{"compound": "CH2F2 adsorbed on α-quartz SiO2(0001) with 9.7 geminal silanols per nm²", "system": "coverage 0.70 per nm², intact", "method": "r2SCAN+rVV10", "deformation energy of the substrate [eV]": 0.03, "deformation energy of the adsorbate [eV]": 0.01, "interaction energy of the strained adsorbate and surface in the distortion/interaction analysis [eV]": -0.34, "adsorption energy contribution from nonlocal vdW correlation [eV]": -0.13, "adsorption-induced change in zero-point energy [eV]": 0.02, "top harmonic vibrational wavenumber of the adsorbate [cm^-1]": 3133}